First-principles data

- C11H7Cl2NS [P21]: r2SCAN+rVV10 mean Bader atomic volume of carbon 10.2 Å3, mean Bader atomic volume of hydrogen 6.3 Å3, mean Bader atomic volume of nitrogen 16.2 Å3, mean Bader atomic volume of sulfur 24.1 Å3, mean Bader atomic volume of chlorine 29.0 Å3